Simulation summary

1. ordered CsNdSe₁.₅S₀.₅ [R3̄m]: HSE (remark: 4f levels left out) calculated band gap 2.62 eV
2. ordered InAs₀.₈₇₅P₀.₁₂₅ [F4̄3m]: HSE06 with spin-orbit coupling calculated band gap 0.42 eV
3. GdAg₈Hg₁₅ZnB₇Se₃₂ [P1]: HSE calculated band gap 1.14 eV
4. La5Sc3Ti3O18 [P-1]: HSE calculated band gap 4.54 eV
5. α-CsCl [Pm-3m]: evGW0 calculated band gap 8.74 eV; vs measured: band gap = 8.0 eV
6. Al₇As₄PS₃ [Pmc2₁]: HSE calculated band gap 2.92 eV
7. Ac₂Zr₂O₇ [Fd3̄m]: HSE calculated band gap 5.79 eV
8. Mg₂C₃ (magnesium sesquicarbide) [Pnnm]: HSE calculated band gap 2.41 eV
9. GaVI₂Br [Cmcm]: HSE calculated band gap 2.35 eV
10. ZrGeO3 [R-3]: HSE calculated band gap 2.91 eV
11. YBi₃O₆ [R3̄]: r²SCAN calculated band gap 2.84 eV
12. Al4SbAs3 [P-43m]: r2SCAN+rVV10 calculated band gap 1.06 eV
13. Ge4Te3S [P2/c]: r2SCAN+rVV10 calculated band gap 0.40 eV
14. K₈PdTa₇O₂₃F [P4mm]: r2SCANh calculated band gap 1.43 eV
15. TiAl₂Ge [I4/mmm]: LDA calculated band gap 0.00 eV
16. Ba₂(PO₄)Br [Pbcm]: HSE calculated band gap 5.92 eV